Simulation summary

clean (100) facet of the cubic polymorph of TaN (distorted structure), surface Ta atom (bonded to 5 N, and to As of the adsorbate; 0.6 Å below the adsorbate-free surface's top heavy atom; one of 2 alike) beside reacted AsH3 (split into AsH2 (on Ta) and H (on Ta)), at a coverage of 0.65/nm²; r2SCAN ΔSCF on r2SCAN+rVV10 geometries (remark: its lab check passed, but had no case like this; the thin slab distorts; the surface is metastable, as it has a lower form; the slab is probably too thin, so it may be 0.4 eV off; its calibration, in a metal, may not carry over; other products may be lower); EB(Ta 4f7/2) (EF = 0, calibrated to one experimental line): 23.72 eV